Q: What does r²SCAN+D3(BJ) give for a freestanding sheet of SnTeS4 (space group Pmn21, No. 31) (4-layer) (remark: doubtful)?
A: The electron effective mass is 0.45 m_e.

Task: estimate the GGA-PBEsol result for Rb6TeSF2 (space group Fm-3m, No. 225).
Answer: electron effective mass 0.26 m_e

Task: estimate the r²SCAN+D3(BJ)-ATM result for a freestanding sheet of CuSe2Cl (space group P21/c, No. 14) (2-layer).
Answer: electron effective mass 1.13 m_e

Q: What does r²SCAN+D3(BJ) give for ScTaO4 (scandium tantalate) (space group P2/m, No. 10) (remark: doubtful)?
A: The electron effective mass is 1.48 m_e.